DFT results

Q: What does AM05 give for FeScBi2O6 in R3 (1 + 1 superlattice)?
A: The net spin moment is 0.5 Bohr magnetons per atom.